Simulation summary

[r²SCAN+SOC] Sc5RhAu4 (P4/mmm, tetragonal), (1 1 0) surface, film thickness 4.7 Å: near-Fermi-level density of states (DOS, window half-width ≈ 0.2 eV) = 0.804 states/eV per atom
[r²SCAN] PdAuNiSn2 (P3m1, trigonal): near-Fermi-level density of states (DOS, window half-width ≈ 0.2 eV) = 0.355 states/eV per atom
[HSE] Fe4PdNi5 (Pmmm), (110) surface, 4.1 Å film: near-Fermi-level density of states (DOS, window half-width ≈ 0.2 eV) = 0.246 states/eV per atom, spin polarization near the Fermi level = -7.68 %, largest local spin magnetic moment μ_spin = 3.445 μB
[SOGGA] Ti2Nb5Mo (I4/mmm, tetragonal), (1 0 0) surface, film thickness 6.8 Å: near-Fermi-level density of states (DOS, window half-width ≈ 0.2 eV) = 1.363 states/eV per atom
[r²SCAN] HfZrCoSi2 (C2/m, monoclinic): near-Fermi-level density of states (DOS, window half-width ≈ 0.2 eV) = 0.635 states/eV per atom
[r²SCAN] Au6AgSn8 (R-3, rhombohedral), (0001) surface, film thickness 12.5 Å: near-Fermi-level density of states (DOS, window half-width ≈ 0.2 eV) = 0.432 states/eV per atom
[GGA-PBEsol] D022 TaNi3 (I4/mmm): near-Fermi-level density of states (DOS, window half-width ≈ 0.2 eV) = 0.374 states/eV per atom, ⟨vF⟩ = 4.381 10⁵ m/s
[r²SCAN] TaIrCo (P63/mmc), (10-10) surface, 11.0 Å film: near-Fermi-level density of states (DOS, window half-width ≈ 0.2 eV) = 0.675 states/eV per atom
[LDA] Au4Ag5 (I4/mmm, tetragonal), (1 1 0) surface, film thickness 12.2 Å: near-Fermi-level density of states (DOS, window half-width ≈ 0.2 eV) = 0.301 states/eV per atom
[HISS] SrCd2Ge2 (I4/mmm, tetragonal), (1 0 0) surface, film thickness 4.5 Å: near-Fermi-level density of states (DOS, window half-width ≈ 0.2 eV) = 0.284 states/eV per atom
[r²SCAN] Ag5Al2 (R-3m, rhombohedral), (10-11) surface, film thickness 5.0 Å (remark: doubtful: the cells may differ in a second way, such as a distortion that only some of them made, so their differences needn't come from the stated change): near-Fermi-level density of states (DOS, window half-width ≈ 0.2 eV) = 0.304 states/eV per atom
[GGA-PBEsol] Ti8Ta6Al (R-3, rhombohedral), (10-11) surface, film thickness 11.8 Å: near-Fermi-level density of states (DOS, window half-width ≈ 0.2 eV) = 1.222 states/eV per atom
[r²SCAN] Ba2RhPdGa (P4/nmm, tetragonal), (1 0 1) surface, film thickness 8.5 Å: near-Fermi-level density of states (DOS, window half-width ≈ 0.2 eV) = 0.545 states/eV per atom
[GGA-PBEsol] TiCoAl2 (R3m, rhombohedral), (11-20) surface, film thickness 4.3 Å: near-Fermi-level density of states (DOS, window half-width ≈ 0.2 eV) = 0.936 states/eV per atom
[r²SCAN] full-Heusler ScPd2Pb, (1 1 0) surface, film thickness 4.7 Å: near-Fermi-level density of states (DOS, window half-width ≈ 0.2 eV) = 0.565 states/eV per atom
[SG4] La2IrAg (R-3m), (11-20) surface, 4.2 Å film: near-Fermi-level density of states (DOS, window half-width ≈ 0.2 eV) = 0.680 states/eV per atom
[rev-vdW-DF2] HfCu4Zn4 (I4/mmm, tetragonal), (1 0 0) surface, film thickness 8.4 Å (remark: doubtful): near-Fermi-level density of states (DOS, window half-width ≈ 0.2 eV) = 0.338 states/eV per atom
[r²SCAN] Ti4MoIr5 (P4/mmm, tetragonal): near-Fermi-level density of states (DOS, window half-width ≈ 0.2 eV) = 0.836 states/eV per atom
[HSE] ordered Hf0.75Ti0.25P (P3m1, trigonal), (11-20) surface, film thickness 7.2 Å: near-Fermi-level density of states (DOS, window half-width ≈ 0.2 eV) = 0.421 states/eV per atom
[LDA] Ti2AlN MAX phase, (10-10) surface, film thickness 7.7 Å: near-Fermi-level density of states (DOS, window half-width ≈ 0.2 eV) = 0.789 states/eV per atom
[LDA] HfB12 (Fm-3m, cubic), (0 0 1) surface, film thickness 11.0 Å: near-Fermi-level density of states (DOS, window half-width ≈ 0.2 eV) = 0.155 states/eV per atom
[r²SCAN+SOC] Cs2TaBr6 (Fm-3m, cubic), (1 1 0) surface, film thickness 15.1 Å: near-Fermi-level density of states (DOS, window half-width ≈ 0.2 eV) = 1.032 states/eV per atom
[SG4] Au7CuAl2 (I4/mmm, tetragonal), (1 0 0) surface, film thickness 6.2 Å (remark: doubtful): near-Fermi-level density of states (DOS, window half-width ≈ 0.2 eV) = 0.353 states/eV per atom
[GGA-PBEsol] La6NSe3S2 (C2/m, monoclinic), (0 1 0) surface, film thickness 18.4 Å: near-Fermi-level density of states (DOS, window half-width ≈ 0.2 eV) = 0.503 states/eV per atom